First-principles data

r2SCAN+U run on Mn2EuO3 (No. 164) finished: nearest-neighbour bond length d(Mn–O) = 2.26 Å, nearest-neighbour bond length d(Eu–O) = 2.45 Å
r2SCAN meta-GGA run on Zr4Co3Al16 (P4/mmm) finished: nearest-neighbour bond length d(Co–Al) = 2.28 Å, smallest aluminum–aluminum separation d_min = 2.57 Å, nearest-neighbour bond length d(Zr–Al) = 2.91 Å
r2SCAN meta-GGA run on Pd3CaRb2F12 (No. 12) finished: nearest-neighbour bond length d(Pd–F) = 1.94 Å, nearest-neighbour bond length d(Ca–F) = 2.17 Å, nearest-neighbour bond length d(Rb–F) = 2.76 Å
r2SCAN+rVV10 run on RbAgMgS2 (Cmme) finished: nearest-neighbour bond length d(Ag–S) = 2.36 Å, nearest-neighbour bond length d(Mg–S) = 2.46 Å, nearest-neighbour bond length d(Rb–S) = 3.42 Å
r2SCAN+U run on ScMnNaF6 (No. 102) finished: nearest-neighbour bond length d(Sc–F) = 2.02 Å, nearest-neighbour bond length d(Mn–F) = 2.11 Å, nearest-neighbour bond length d(Na–F) = 2.22 Å
r2SCAN meta-GGA run on SnMg (No. 166) finished: nearest-neighbour bond length d(Mg–Sn) = 3.02 Å
r2SCAN meta-GGA run on Sc2Si3 (No. 43) finished: smallest silicon–silicon separation d_min = 2.45 Å, nearest-neighbour bond length d(Sc–Si) = 2.78 Å
r2SCAN meta-GGA run on Cu2Sc7Se2 (No. 44) finished: nearest-neighbour bond length d(Sc–Cu) = 2.61 Å, nearest-neighbour bond length d(Sc–Se) = 2.77 Å
r2SCAN meta-GGA run on strontium niobium oxynitride (No. 108) finished: nearest-neighbour bond length d(Nb–N) = 1.82 Å, nearest-neighbour bond length d(Nb–O) = 2.03 Å, nearest-neighbour bond length d(Sr–O) = 2.54 Å
r2SCAN meta-GGA run on ScY3C2Se2 (No. 156) finished: nearest-neighbour bond length d(Sc–C) = 2.45 Å, nearest-neighbour bond length d(Y–C) = 2.51 Å, nearest-neighbour bond length d(Sc–Se) = 2.80 Å, nearest-neighbour bond length d(Y–Se) = 2.93 Å
r2SCAN+rVV10 run on Nb2CuSe6 (No. 12) finished: nearest-neighbour bond length d(Cu–Se) = 2.38 Å, nearest-neighbour bond length d(Nb–Se) = 2.60 Å
r2SCAN meta-GGA run on Re2RbCsO8 (No. 166) finished: nearest-neighbour bond length d(Re–O) = 1.73 Å, nearest-neighbour bond length d(Rb–O) = 2.85 Å, nearest-neighbour bond length d(Cs–O) = 3.34 Å